Relaxed structures from a DFT study of N2O adsorbed on Mo(110) precovered with 4.5 N(CH3)2 per nm²

They can include metastable forms and reference structures, such as a clean host or a free molecule. Learned potentials proposed many of the starting structures, and made any amorphous part.

A slab (C10H30Mo64N7O), relaxed in rev-vdW-DF2 with the first 32 atoms held:
112
Lattice="10.9074 0 0 -3.6358 10.2836 0 0 0 25" pbc="T T F"
Mo 0 0 6
Mo 2.727 0 6
Mo 5.454 0 6
Mo 8.181 0 6
Mo -0.909 2.571 6
Mo 1.818 2.571 6
Mo 4.545 2.571 6
Mo 7.272 2.571 6
Mo -1.818 5.142 6
Mo 0.909 5.142 6
Mo 3.636 5.142 6
Mo 6.363 5.142 6
Mo -2.727 7.713 6
Mo 0 7.713 6
Mo 2.727 7.713 6
Mo 5.454 7.713 6
Mo 0.909 1.285 8.226
Mo 3.636 1.285 8.226
Mo 6.363 1.285 8.226
Mo 9.089 1.285 8.226
Mo 0 3.856 8.226
Mo 2.727 3.856 8.226
Mo 5.454 3.856 8.226
Mo 8.181 3.856 8.226
Mo -0.909 6.427 8.226
Mo 1.818 6.427 8.226
Mo 4.545 6.427 8.226
Mo 7.272 6.427 8.226
Mo -1.818 8.998 8.226
Mo 0.909 8.998 8.226
Mo 3.636 8.998 8.226
Mo 6.363 8.998 8.226
Mo -0.907 2.574 10.443
Mo -1.784 5.142 10.448
Mo 5.43 7.722 10.437
Mo 4.557 10.252 10.42
Mo 1.795 2.594 10.47
Mo 4.505 2.601 10.463
Mo 7.256 2.584 10.467
Mo 0.951 5.116 10.461
Mo 3.661 5.119 10.46
Mo 6.378 5.135 10.472
Mo 2.689 7.74 10.476
Mo 8.156 7.734 10.479
Mo -0.038 7.751 10.487
Mo -0.872 10.245 10.486
Mo -3.621 10.254 10.478
Mo 1.843 10.27 10.453
Mo 1.019 1.207 12.543
Mo 3.648 1.294 12.529
Mo 6.36 1.289 12.502
Mo -0.88 6.402 12.525
Mo 1.812 6.425 12.531
Mo 4.493 6.448 12.536
Mo 7.247 6.436 12.549
Mo 9.134 1.307 12.628
Mo 8.185 3.895 12.662
Mo 3.667 8.977 12.669
Mo 6.327 9.016 12.665
Mo 0.009 3.863 12.769
Mo 5.463 3.866 12.841
Mo 2.73 3.873 12.927
Mo -1.878 9.02 12.944
Mo 0.931 9.018 12.916
N 9.499 2.81 13.789
N 6.946 4.287 14.19
N 1.234 3.628 14.544
N 7.336 8.783 14.545
N 2.577 9.34 14.502
H 6.179 1.248 14.58
N 4.177 4.101 14.57
H 4.231 6.264 14.647
N -0.482 8.823 14.594
H 1.26 1.481 14.676
H 7.771 6.673 14.699
H -0.737 6.684 14.759
H 10.335 0.465 15.072
H 3.189 0.586 15.093
H 4.189 2.073 15.149
H 1.256 5.666 15.086
C 6.461 0.341 15.175
H 2.506 7.337 15.164
C 7.237 7.49 15.233
C 1.056 2.389 15.292
C 4.287 5.363 15.304
O 7.116 4.448 15.419
H 6.185 7.21 15.396
C -0.509 7.581 15.374
H 7.518 0.446 15.475
C 1.003 4.694 15.526
C 2.786 8.325 15.544
C 6.841 9.764 15.527
C 4.333 3.059 15.598
C -0.491 9.897 15.593
H 0.023 2.326 15.675
H -0.058 4.711 15.846
H 5.241 5.397 15.854
H 0.453 7.395 15.873
H 3.847 8.288 15.866
H 5.86 9.436 15.921
H 5.341 3.109 16.046
H 3.458 5.489 16.021
H 5.834 0.451 16.082
H 1.761 2.311 16.139
H 7.72 7.515 16.229
H -1.281 7.631 16.158
H -1.41 9.865 16.204
H 0.368 9.805 16.281
H 3.595 3.198 16.409
H 1.622 4.535 16.431
H 2.183 8.554 16.446
H -3.384 9.851 16.397

A slab (C10H30Mo64N7O), relaxed in rev-vdW-DF2 with the first 32 atoms held:
112
Lattice="10.9074 0 0 -3.6358 10.2836 0 0 0 25" pbc="T T F"
Mo 0 0 6
Mo 2.727 0 6
Mo 5.454 0 6
Mo 8.181 0 6
Mo -0.909 2.571 6
Mo 1.818 2.571 6
Mo 4.545 2.571 6
Mo 7.272 2.571 6
Mo -1.818 5.142 6
Mo 0.909 5.142 6
Mo 3.636 5.142 6
Mo 6.363 5.142 6
Mo -2.727 7.713 6
Mo 0 7.713 6
Mo 2.727 7.713 6
Mo 5.454 7.713 6
Mo 0.909 1.285 8.226
Mo 3.636 1.285 8.226
Mo 6.363 1.285 8.226
Mo 9.089 1.285 8.226
Mo 0 3.856 8.226
Mo 2.727 3.856 8.226
Mo 5.454 3.856 8.226
Mo 8.181 3.856 8.226
Mo -0.909 6.427 8.226
Mo 1.818 6.427 8.226
Mo 4.545 6.427 8.226
Mo 7.272 6.427 8.226
Mo -1.818 8.998 8.226
Mo 0.909 8.998 8.226
Mo 3.636 8.998 8.226
Mo 6.363 8.998 8.226
Mo 8.199 0.005 10.432
Mo 7.249 2.575 10.447
Mo -1.814 5.128 10.447
Mo 0.936 5.141 10.446
Mo -0.017 7.708 10.431
Mo 7.275 10.257 10.428
Mo -0.913 2.592 10.478
Mo 1.834 2.568 10.47
Mo 4.539 2.566 10.47
Mo 3.669 5.147 10.453
Mo 6.345 5.147 10.485
Mo 2.752 7.717 10.493
Mo 5.42 7.729 10.477
Mo 8.164 7.727 10.455
Mo -0.885 10.27 10.504
Mo 1.81 10.281 10.495
Mo 9.073 1.243 12.525
Mo 1.825 6.434 12.528
Mo 7.268 6.437 12.516
Mo -0.888 6.461 12.531
Mo 0.919 1.256 12.554
Mo 6.371 1.308 12.554
Mo 2.738 3.852 12.582
Mo -0.101 3.852 12.733
Mo 5.494 3.865 12.672
Mo 8.203 3.935 12.696
Mo 3.682 8.905 12.697
Mo -1.851 8.96 12.674
Mo 6.382 9.036 12.679
Mo 0.894 9.076 12.698
Mo 3.639 1.233 12.887
Mo 4.547 6.38 12.898
N 1.389 2.871 13.79
N 2.411 2.108 14.429
N 9.487 3.915 14.495
N 5.135 4.91 14.535
H 1.538 7.177 14.488
N 3.675 7.679 14.51
N 7.714 9.018 14.482
N 0.849 10.263 14.543
H 6.534 0.746 14.595
H 0.177 0.826 14.783
H 9.122 1.831 14.824
H 7.226 5.167 14.794
H -0.988 5.995 14.81
H 7.976 6.945 14.795
H 3.074 4.522 14.941
H 5.559 8.33 15.146
H -1.016 9.517 15.126
C 5.636 0.553 15.243
C 2.425 7.303 15.175
C 9.396 2.749 15.382
C 4.06 4.48 15.433
C 6.327 4.938 15.389
C -1.103 5.047 15.374
C 7.934 7.878 15.376
C -3.405 10.175 15.362
C 4.596 8.065 15.586
C -0.058 9.765 15.59
O 2.406 2.101 15.685
H 5.361 1.487 15.765
H 4.223 3.452 15.794
H 2.522 6.392 15.783
H 2.092 8.113 15.846
H -0.554 2.565 15.906
H 6.486 3.946 15.858
H -0.149 4.862 15.904
H -2.013 7.965 15.919
H 6.544 10.087 15.91
H 2.402 10.133 16
H 1.038 0.003 16.106
H 8.602 2.904 16.14
H 9.015 5.212 16.136
H 7.14 7.792 16.139
H 0.346 8.852 16.063
H 4.207 8.94 16.143
H 6.23 5.682 16.203
H 4.009 5.133 16.327
H 4.734 7.244 16.316
H 3.415 0.241 16.371

A slab (C10H30Mo64N7O), relaxed in rev-vdW-DF2 with the first 32 atoms held:
112
Lattice="10.9074 0 0 -3.6358 10.2836 0 0 0 25" pbc="T T F"
Mo 0 0 6
Mo 2.727 0 6
Mo 5.454 0 6
Mo 8.181 0 6
Mo -0.909 2.571 6
Mo 1.818 2.571 6
Mo 4.545 2.571 6
Mo 7.272 2.571 6
Mo -1.818 5.142 6
Mo 0.909 5.142 6
Mo 3.636 5.142 6
Mo 6.363 5.142 6
Mo -2.727 7.713 6
Mo 0 7.713 6
Mo 2.727 7.713 6
Mo 5.454 7.713 6
Mo 0.909 1.285 8.226
Mo 3.636 1.285 8.226
Mo 6.363 1.285 8.226
Mo 9.089 1.285 8.226
Mo 0 3.856 8.226
Mo 2.727 3.856 8.226
Mo 5.454 3.856 8.226
Mo 8.181 3.856 8.226
Mo -0.909 6.427 8.226
Mo 1.818 6.427 8.226
Mo 4.545 6.427 8.226
Mo 7.272 6.427 8.226
Mo -1.818 8.998 8.226
Mo 0.909 8.998 8.226
Mo 3.636 8.998 8.226
Mo 6.363 8.998 8.226
Mo 7.271 2.567 10.447
Mo 3.652 5.131 10.448
Mo 6.375 5.139 10.436
Mo 5.434 7.724 10.435
Mo 1.839 10.265 10.449
Mo 4.56 10.254 10.422
Mo 1.795 2.597 10.477
Mo 4.518 2.6 10.468
Mo 9.991 2.575 10.477
Mo -1.791 5.127 10.476
Mo 0.941 5.1 10.49
Mo -0.04 7.745 10.5
Mo 2.689 7.734 10.473
Mo 8.163 7.736 10.462
Mo -0.87 10.246 10.49
Mo -3.614 10.26 10.48
Mo 0.996 1.25 12.542
Mo 3.639 1.27 12.537
Mo 6.328 1.288 12.495
Mo -0.901 6.439 12.539
Mo 1.816 6.42 12.542
Mo 4.519 6.431 12.521
Mo 7.257 6.456 12.527
Mo 9.15 1.284 12.618
Mo 8.097 3.912 12.63
Mo 5.462 3.82 12.666
Mo 3.671 8.972 12.659
Mo 6.33 9.036 12.662
Mo 0.012 3.896 12.871
Mo 2.749 3.861 12.913
Mo -1.854 8.993 12.945
Mo 0.95 9.001 12.927
N 9.232 2.685 14.041
N 9.444 3.986 14.398
N 4.364 4.062 14.507
N 7.38 8.767 14.523
N 2.621 9.297 14.511
H 6.268 1.202 14.577
N 1.343 3.686 14.581
H 4.497 6.23 14.637
H 7.679 6.601 14.639
N -0.454 8.805 14.6
H 1.281 1.551 14.722
H -0.685 6.657 14.79
H 10.495 0.469 15.099
H 3.197 0.574 15.091
H 4.341 2.028 15.074
H 1.556 5.725 15.062
C 6.515 0.294 15.181
C 4.62 5.3 15.242
H 2.668 7.283 15.155
C 7.254 7.475 15.205
C 1.161 2.459 15.353
C -0.45 7.564 15.384
H 7.572 0.386 15.484
C 4.551 3.007 15.513
H 6.202 7.282 15.46
C 2.878 8.284 15.545
C 6.936 9.752 15.529
O 9.144 4.433 15.557
C 1.326 4.776 15.565
H 5.65 5.293 15.641
C -0.449 9.884 15.595
H 0.164 2.437 15.831
H 5.591 3.009 15.896
H 0.524 7.393 15.863
H 3.937 8.311 15.874
H 5.933 9.475 15.907
H 0.337 4.861 16.047
H 5.884 0.416 16.084
H 1.926 2.36 16.147
H 3.921 5.432 16.091
H 7.828 7.452 16.15
H -1.204 7.607 16.187
H -1.345 9.838 16.238
H 2.083 4.596 16.35
H 0.434 9.809 16.253
H 3.88 3.167 16.38
H 2.258 8.467 16.445
H -3.294 9.773 16.405

A slab (C10H30Mo64N7O), relaxed in rev-vdW-DF2 with the first 32 atoms held:
112
Lattice="10.9074 0 0 -3.6358 10.2836 0 0 0 25" pbc="T T F"
Mo 0 0 6
Mo 2.727 0 6
Mo 5.454 0 6
Mo 8.181 0 6
Mo -0.909 2.571 6
Mo 1.818 2.571 6
Mo 4.545 2.571 6
Mo 7.272 2.571 6
Mo -1.818 5.142 6
Mo 0.909 5.142 6
Mo 3.636 5.142 6
Mo 6.363 5.142 6
Mo -2.727 7.713 6
Mo 0 7.713 6
Mo 2.727 7.713 6
Mo 5.454 7.713 6
Mo 0.909 1.285 8.226
Mo 3.636 1.285 8.226
Mo 6.363 1.285 8.226
Mo 9.089 1.285 8.226
Mo 0 3.856 8.226
Mo 2.727 3.856 8.226
Mo 5.454 3.856 8.226
Mo 8.181 3.856 8.226
Mo -0.909 6.427 8.226
Mo 1.818 6.427 8.226
Mo 4.545 6.427 8.226
Mo 7.272 6.427 8.226
Mo -1.818 8.998 8.226
Mo 0.909 8.998 8.226
Mo 3.636 8.998 8.226
Mo 6.363 8.998 8.226
Mo 7.251 2.574 10.45
Mo 0.93 5.134 10.439
Mo 3.671 5.158 10.437
Mo -0.025 7.725 10.436
Mo 7.272 10.25 10.435
Mo 2.735 0 10.457
Mo 1.825 2.579 10.46
Mo 4.551 2.571 10.456
Mo 9.987 2.577 10.494
Mo -1.813 5.127 10.451
Mo 6.37 5.14 10.476
Mo 2.729 7.713 10.474
Mo 5.413 7.749 10.519
Mo 8.146 7.745 10.467
Mo 4.571 10.238 10.511
Mo 1.83 10.256 10.479
Mo 9.085 1.258 12.534
Mo -0.896 6.449 12.509
Mo 1.841 6.416 12.527
Mo 7.284 6.461 12.521
Mo 0.903 1.241 12.568
Mo 6.331 1.347 12.555
Mo 2.726 3.872 12.577
Mo 3.691 1.275 12.697
Mo -0.045 3.867 12.707
Mo 5.51 3.868 12.67
Mo 8.233 3.93 12.722
Mo 4.546 6.372 12.705
Mo -1.832 8.97 12.676
Mo 0.856 9.046 12.65
Mo 3.588 8.906 12.926
Mo 6.352 9.058 12.948
N 1.436 2.815 13.811
N 2.601 2.11 14.306
N -1.284 4.03 14.483
N 5.066 4.974 14.488
N 1.886 8.867 14.523
N -2.966 9.004 14.537
N 4.917 9.161 14.62
H -0.964 6.143 14.683
H 1.913 6.714 14.715
H 7.986 0.932 14.776
H 2.963 4.746 14.819
H 7.169 5.08 14.816
H 8.006 6.911 14.841
H 0.536 0.81 14.946
H 9.741 1.97 14.852
H 5.44 0.663 15.048
H 5.331 7.155 15.133
C -1.011 5.214 15.288
C 1.62 7.635 15.272
C 8.294 0.081 15.415
C 9.696 2.908 15.416
C 3.918 4.755 15.378
C 6.235 4.911 15.383
C -2.71 7.843 15.389
C 1.505 9.96 15.441
C -2.832 10.15 15.44
O 2.776 2.044 15.547
H 0.55 7.558 15.536
C 5.018 8.087 15.614
H 0.41 9.989 15.587
H -1.657 7.837 15.727
H -0.034 5.114 15.8
H -1.801 10.242 15.82
H 4.004 3.802 15.925
H 6.304 3.912 15.853
H 9.179 0.365 16.005
H -0.292 2.958 16.032
H 8.813 2.886 16.086
H -1.79 5.382 16.061
H 3.839 5.577 16.117
H 4.048 7.931 16.112
H 3.838 10.189 16.127
H 6.172 5.66 16.199
H 2.197 7.59 16.217
H 7.569 7.852 16.297
H -3.498 10.043 16.319
H 5.738 8.358 16.406
H 1.961 9.822 16.442

A slab (C10H30Mo64N7O), relaxed in rev-vdW-DF2 with the first 32 atoms held:
112
Lattice="10.9074 0 0 -3.6358 10.2836 0 0 0 25" pbc="T T F"
Mo 0 0 6
Mo 2.727 0 6
Mo 5.454 0 6
Mo 8.181 0 6
Mo -0.909 2.571 6
Mo 1.818 2.571 6
Mo 4.545 2.571 6
Mo 7.272 2.571 6
Mo -1.818 5.142 6
Mo 0.909 5.142 6
Mo 3.636 5.142 6
Mo 6.363 5.142 6
Mo -2.727 7.713 6
Mo 0 7.713 6
Mo 2.727 7.713 6
Mo 5.454 7.713 6
Mo 0.909 1.285 8.226
Mo 3.636 1.285 8.226
Mo 6.363 1.285 8.226
Mo 9.089 1.285 8.226
Mo 0 3.856 8.226
Mo 2.727 3.856 8.226
Mo 5.454 3.856 8.226
Mo 8.181 3.856 8.226
Mo -0.909 6.427 8.226
Mo 1.818 6.427 8.226
Mo 4.545 6.427 8.226
Mo 7.272 6.427 8.226
Mo -1.818 8.998 8.226
Mo 0.909 8.998 8.226
Mo 3.636 8.998 8.226
Mo 6.363 8.998 8.226
Mo 7.258 2.574 10.435
Mo 3.65 5.139 10.438
Mo 6.373 5.148 10.428
Mo -0.89 10.275 10.449
Mo -0.915 2.606 10.488
Mo 1.797 2.599 10.484
Mo 4.516 2.588 10.477
Mo -1.782 5.13 10.456
Mo 0.938 5.121 10.476
Mo -2.719 7.723 10.47
Mo -0.027 7.719 10.489
Mo 2.696 7.737 10.451
Mo 5.427 7.75 10.469
Mo 1.841 10.233 10.462
Mo -3.601 10.276 10.456
Mo 4.565 10.27 10.475
Mo 3.637 1.213 12.53
Mo 9.195 1.227 12.518
Mo 1.819 6.396 12.545
Mo 4.506 6.445 12.531
Mo 7.213 6.428 12.498
Mo 0.979 1.224 12.574
Mo 6.392 1.325 12.606
Mo 8.081 3.85 12.715
Mo 5.314 3.886 12.663
Mo -0.858 6.445 12.677
Mo -1.904 8.904 12.707
Mo 6.345 9.004 12.697
Mo 0.965 9.058 12.693
Mo -0.036 3.865 12.845
Mo 2.663 3.904 12.945
Mo 3.658 9.038 12.878
N 6.699 2.865 13.743
N 9.407 3.521 14.19
N -1.67 7.508 14.446
H 8.441 1.244 14.499
N 4.201 3.945 14.54
N 2.192 8.937 14.524
N 5.212 9.389 14.512
N 1.237 3.608 14.591
H 7.39 6.302 14.565
H 1.478 1.444 14.674
H 2.321 6.811 14.718
H 4.362 6.058 14.751
H 5.954 0.727 15.012
H 4.025 1.872 14.979
C 8.916 0.443 15.114
H -0.074 8.728 15.09
H 0.817 5.599 15.173
C 8.278 6.647 15.158
C 1.171 2.322 15.301
C 4.517 5.129 15.334
H 5.629 7.453 15.275
C 2.309 7.725 15.34
H 9.95 0.703 15.382
O 9.233 3.371 15.422
C 4.35 2.813 15.458
H 8.767 5.733 15.537
C -0.895 8.144 15.519
C 2.122 10.043 15.492
C 1.03 4.63 15.637
C 5.606 8.494 15.605
H 0.16 2.174 15.709
H 5.57 5.098 15.677
H 5.407 2.696 15.759
H 3.25 7.719 15.912
H 8.311 0.51 16.038
H 7.83 7.177 16.016
H 6.614 8.775 15.967
H 1.129 10.097 15.979
H 1.881 2.289 16.146
H 1.484 7.639 16.065
H -1.541 8.831 16.102
H 3.87 5.221 16.23
H -0.494 7.39 16.225
H 0.165 4.358 16.264
H 1.919 4.716 16.287
H 2.867 9.899 16.296
H 3.743 2.969 16.368
H 4.925 8.594 16.474

A slab (C10H30Mo64N7O), relaxed in rev-vdW-DF2 with the first 32 atoms held:
112
Lattice="10.9074 0 0 -3.6358 10.2836 0 0 0 25" pbc="T T F"
Mo 0 0 6
Mo 2.727 0 6
Mo 5.454 0 6
Mo 8.181 0 6
Mo -0.909 2.571 6
Mo 1.818 2.571 6
Mo 4.545 2.571 6
Mo 7.272 2.571 6
Mo -1.818 5.142 6
Mo 0.909 5.142 6
Mo 3.636 5.142 6
Mo 6.363 5.142 6
Mo -2.727 7.713 6
Mo 0 7.713 6
Mo 2.727 7.713 6
Mo 5.454 7.713 6
Mo 0.909 1.285 8.226
Mo 3.636 1.285 8.226
Mo 6.363 1.285 8.226
Mo 9.089 1.285 8.226
Mo 0 3.856 8.226
Mo 2.727 3.856 8.226
Mo 5.454 3.856 8.226
Mo 8.181 3.856 8.226
Mo -0.909 6.427 8.226
Mo 1.818 6.427 8.226
Mo 4.545 6.427 8.226
Mo 7.272 6.427 8.226
Mo -1.818 8.998 8.226
Mo 0.909 8.998 8.226
Mo 3.636 8.998 8.226
Mo 6.363 8.998 8.226
Mo 2.707 0.012 10.44
Mo -0.889 2.559 10.445
Mo 1.838 2.558 10.435
Mo 6.359 5.133 10.443
Mo 5.436 0.022 10.488
Mo 8.148 0.033 10.488
Mo 10.875 0.025 10.469
Mo 7.304 2.529 10.502
Mo 4.545 2.558 10.491
Mo 0.92 5.15 10.474
Mo 3.623 5.152 10.472
Mo 9.084 5.152 10.463
Mo -2.714 7.695 10.461
Mo 0.022 7.707 10.453
Mo 2.725 7.714 10.45
Mo 5.472 7.702 10.45
Mo -0.013 3.825 12.522
Mo 8.171 3.804 12.548
Mo 5.496 3.856 12.548
Mo -1.814 9.02 12.526
Mo 3.61 9 12.547
Mo 6.381 8.977 12.537
Mo 4.627 6.428 12.551
Mo 0.908 8.952 12.56
Mo 0.916 1.237 12.663
Mo 3.586 1.38 12.66
Mo 2.749 3.962 12.701
Mo -0.919 6.35 12.683
Mo 1.78 6.445 12.682
Mo 7.314 6.491 12.699
Mo 6.297 1.244 12.922
Mo 9.065 1.269 12.915
N 4.667 1.333 14.532
N -0.234 1.358 14.499
N 2.477 5.436 14.49
N -2.234 6.429 14.463
H 4.406 8.958 14.491
N 7.669 0.827 14.582
H 4.624 5.838 14.585
H -0.294 3.482 14.684
H 8.504 4.329 14.792
H -1.91 8.525 14.77
H 4.906 3.424 14.881
H 0.95 9.498 14.878
H 6.949 9.573 14.98
H 0.444 5.25 15.076
C 3.681 5.884 15.197
C 4.042 9.77 15.186
C -0.002 2.581 15.264
C -2.081 7.591 15.342
C 4.362 0.178 15.386
C -0.038 0.251 15.438
C 4.469 2.529 15.366
H 7.346 2.776 15.352
C 8.511 5.279 15.359
H 3.394 2.732 15.541
C 1.425 5.449 15.524
H 1.059 2.673 15.559
H 3.559 6.904 15.605
H 3.063 9.491 15.602
H 1.024 0.171 15.744
H 3.29 0.161 15.66
C 7.569 1.766 15.71
H 7.564 5.348 15.929
H 3.917 5.208 16.046
H 1.373 6.445 16.006
H -1.206 7.463 16.012
H 7.928 7.752 15.972
H 4.784 9.704 16.005
H -1.562 5.207 16.088
H -0.619 2.628 16.186
H 4.953 0.193 16.326
H 8.507 1.782 16.292
H 1.634 4.704 16.319
H 10.268 0.4 16.359
H 6.768 1.456 16.404
H 4.956 2.423 16.356
N 2.192 1.892 18.228
N 2.189 0.757 18.261
O -1.451 9.851 18.283

A slab (C10H30Mo64N7O), relaxed in rev-vdW-DF2 with the first 32 atoms held:
112
Lattice="10.9074 0 0 -3.6358 10.2836 0 0 0 25" pbc="T T F"
Mo 0 0 6
Mo 2.727 0 6
Mo 5.454 0 6
Mo 8.181 0 6
Mo -0.909 2.571 6
Mo 1.818 2.571 6
Mo 4.545 2.571 6
Mo 7.272 2.571 6
Mo -1.818 5.142 6
Mo 0.909 5.142 6
Mo 3.636 5.142 6
Mo 6.363 5.142 6
Mo -2.727 7.713 6
Mo 0 7.713 6
Mo 2.727 7.713 6
Mo 5.454 7.713 6
Mo 0.909 1.285 8.226
Mo 3.636 1.285 8.226
Mo 6.363 1.285 8.226
Mo 9.089 1.285 8.226
Mo 0 3.856 8.226
Mo 2.727 3.856 8.226
Mo 5.454 3.856 8.226
Mo 8.181 3.856 8.226
Mo -0.909 6.427 8.226
Mo 1.818 6.427 8.226
Mo 4.545 6.427 8.226
Mo 7.272 6.427 8.226
Mo -1.818 8.998 8.226
Mo 0.909 8.998 8.226
Mo 3.636 8.998 8.226
Mo 6.363 8.998 8.226
Mo 7.288 2.564 10.441
Mo 3.626 5.146 10.446
Mo 0.013 7.718 10.442
Mo 2.735 7.697 10.449
Mo 2.702 0.027 10.488
Mo 5.454 0.019 10.453
Mo 8.147 0.024 10.459
Mo 10.882 0.012 10.456
Mo -0.881 2.537 10.486
Mo 4.58 2.543 10.478
Mo 1.841 2.551 10.468
Mo 0.893 5.153 10.452
Mo 6.337 5.163 10.475
Mo 9.063 5.178 10.474
Mo -2.703 7.697 10.468
Mo 5.475 7.684 10.476
Mo 5.498 3.818 12.532
Mo 8.174 3.844 12.536
Mo -0.013 3.902 12.54
Mo 2.704 3.885 12.537
Mo -1.826 9.001 12.54
Mo 0.898 8.963 12.545
Mo 3.623 8.975 12.536
Mo 6.37 9.005 12.52
Mo 1.798 6.427 12.596
Mo 3.657 1.251 12.675
Mo 9.116 1.362 12.682
Mo -0.926 6.382 12.712
Mo 4.511 6.451 12.669
Mo 6.367 1.231 12.892
Mo 0.962 1.27 12.882
Mo 7.22 6.452 12.905
N 10.35 1.293 14.496
N 2.542 1.566 14.499
N 5.598 6.281 14.518
N -2.146 6.489 14.515
H 2.278 3.737 14.611
H 5.753 4.14 14.686
H -2.176 8.609 14.758
H 6.726 9.47 14.769
N 6.407 0.889 14.895
H -0.243 3.37 14.887
H 8.616 4.414 14.928
H 5.124 8.298 14.951
H 2.193 9.126 14.951
H -0.583 9.872 15.084
C 2.668 2.855 15.188
C 10.191 0.114 15.346
C 5.497 5.042 15.287
C -2.016 7.685 15.347
C -0.546 2.442 15.407
H 7.144 2.806 15.376
C 8.87 5.357 15.44
C 2.842 0.564 15.537
H 3.715 3.032 15.481
C 5.245 7.341 15.473
C 2.541 9.932 15.623
H 4.476 4.921 15.69
H 9.181 0.075 15.793
H -1.01 5.262 15.842
H -1.013 7.738 15.815
C 6.765 1.908 15.874
H 9.372 2.616 15.861
H 4.278 7.109 15.962
H 3.736 0.872 16.108
H 2.054 2.893 16.108
H 6.205 5.026 16.139
H 3.476 9.588 16.111
H 0.022 0.1 16.173
H 0.17 2.271 16.233
H 8.129 7.704 16.152
H 2.01 0.467 16.26
H 8.182 5.486 16.299
H 6.01 7.446 16.27
H 1.798 10.062 16.433
H 5.888 2.185 16.498
H 7.543 1.532 16.57
N 1.53 5.569 17.196
N 1.811 6.548 17.701
O 2.103 7.579 18.216

A slab (C10H30Mo64N5), relaxed in rev-vdW-DF2 with the first 32 atoms held:
109
Lattice="10.9074 0 0 -3.6358 10.2836 0 0 0 25" pbc="T T F"
Mo 0 0 6
Mo 2.727 0 6
Mo 5.454 0 6
Mo 8.181 0 6
Mo -0.909 2.571 6
Mo 1.818 2.571 6
Mo 4.545 2.571 6
Mo 7.272 2.571 6
Mo -1.818 5.142 6
Mo 0.909 5.142 6
Mo 3.636 5.142 6
Mo 6.363 5.142 6
Mo -2.727 7.713 6
Mo 0 7.713 6
Mo 2.727 7.713 6
Mo 5.454 7.713 6
Mo 0.909 1.285 8.226
Mo 3.636 1.285 8.226
Mo 6.363 1.285 8.226
Mo 9.089 1.285 8.226
Mo 0 3.856 8.226
Mo 2.727 3.856 8.226
Mo 5.454 3.856 8.226
Mo 8.181 3.856 8.226
Mo -0.909 6.427 8.226
Mo 1.818 6.427 8.226
Mo 4.545 6.427 8.226
Mo 7.272 6.427 8.226
Mo -1.818 8.998 8.226
Mo 0.909 8.998 8.226
Mo 3.636 8.998 8.226
Mo 6.363 8.998 8.226
Mo 8.2 0.007 10.43
Mo 7.254 2.582 10.441
Mo 0.921 5.143 10.445
Mo -0.015 7.71 10.435
Mo -0.913 2.594 10.465
Mo 1.823 2.567 10.467
Mo 4.55 2.572 10.455
Mo 3.652 5.123 10.492
Mo 9.091 5.127 10.459
Mo 6.336 5.152 10.491
Mo 2.749 7.712 10.498
Mo 5.418 7.733 10.463
Mo 8.16 7.73 10.458
Mo -3.618 10.275 10.454
Mo -0.879 10.271 10.475
Mo 1.82 10.272 10.483
Mo 9.084 1.249 12.518
Mo 6.389 1.306 12.537
Mo 1.789 6.433 12.53
Mo 7.241 6.439 12.535
Mo -0.9 6.475 12.522
Mo 0.927 1.298 12.559
Mo 2.691 3.818 12.578
Mo 3.64 1.268 12.687
Mo -0.02 3.784 12.679
Mo 5.498 3.852 12.678
Mo 8.204 3.956 12.68
Mo 3.668 8.894 12.683
Mo -1.848 8.976 12.674
Mo 6.379 9.033 12.68
Mo 0.884 9.079 12.697
Mo 4.541 6.374 12.909
N 4.446 0.18 14.461
H 6.58 0.708 14.517
N -1.342 3.92 14.452
N 4.937 4.816 14.535
N 3.676 7.7 14.52
N -3.178 9.068 14.479
H 1.828 6.526 14.632
H 2.828 4.346 14.713
H 0.447 0.916 14.788
H 9.152 1.853 14.815
H -0.927 6.016 14.752
H 7.911 6.986 14.829
H 6.968 5.194 14.998
C 5.641 0.684 15.143
H 5.512 8.495 15.146
H -1.06 9.767 15.09
C 2.414 7.321 15.168
C 3.783 4.323 15.295
C -1.088 5.076 15.321
H 1.734 8.177 15.325
C -3.371 10.249 15.334
C 9.385 2.784 15.364
C 7.923 7.933 15.392
C 6.039 4.899 15.506
C -0.167 10.215 15.528
H 5.475 1.681 15.591
C 4.557 8.194 15.585
H 10.142 0.015 15.732
H 3.945 3.291 15.657
H -0.175 4.912 15.927
H -2.007 7.994 15.91
H -0.614 2.601 15.974
H 6.216 3.914 15.984
H 8.976 5.261 16.017
H 2.309 10.278 15.959
H 3.192 0.868 16.054
H 8.538 2.972 16.056
H 4.116 9.071 16.099
H 3.583 4.962 16.179
H 2.606 6.856 16.156
H 7.137 7.889 16.17
H -2.682 10.241 16.2
H 5.815 5.624 16.313
H 0.249 9.517 16.287
H 4.734 7.416 16.354
